Task: estimate the r²SCAN result for monoclinic Al₄Fe₃ (C2/m, monoclinic).
Answer: 3d-projected electron count per Fe site in the occupied bands 6.9, iron 3d band centre (filled states only, Fermi level at zero) -2.53 eV, 3p-projected electron count per Al site in the occupied bands 2.3 and aluminum 3p band centre (filled states only, Fermi level at zero) -3.91 eV

Task: estimate the r²SCAN result for tetragonal Dy₅Ni₂Sb (I4/mcm, tetragonal).
Answer: 5d-projected electron count per Dy site in the occupied bands 2.2, dysprosium 5d band centre (filled states only, Fermi level at zero) -1.80 eV, 3d-projected electron count per Ni site in the occupied bands 8.8, nickel 3d band centre (filled states only, Fermi level at zero) -1.97 eV, 5s-projected electron count per Sb site in the occupied bands 1.5 and antimony 5s band centre (filled states only, Fermi level at zero) -9.92 eV

Q: What does r²SCAN give for trigonal FeS₁₄Si₂Y₆ (P3, trigonal)?
A: The 4d-projected electron count per Y site in the occupied bands is 1.7, the 3d-projected electron count per Fe site in the occupied bands is 6.3, the mean energy of the filled iron 3d states measured from the valence band edge is -3.11 eV, the 3p-projected electron count per Si site in the occupied bands is 2.2, the 3p-projected electron count per S site in the occupied bands is 4.7 and the mean energy of the filled sulfur 3p states measured from the valence band edge is -3.33 eV.

Task: estimate the r²SCAN result for hexagonal Ga₃LaRu₂ (P6/mmm, hexagonal).
Answer: 5d-projected electron count per La site in the occupied bands 2.1, lanthanum 5d band centre (filled states only, Fermi level at zero) -2.33 eV, 4f-projected electron count per La site in the occupied bands 0.2, lanthanum 4f band centre (filled states only, Fermi level at zero) -1.78 eV, 4d-projected electron count per Ru site in the occupied bands 7.4 and ruthenium 4d band centre (filled states only, Fermi level at zero) -2.12 eV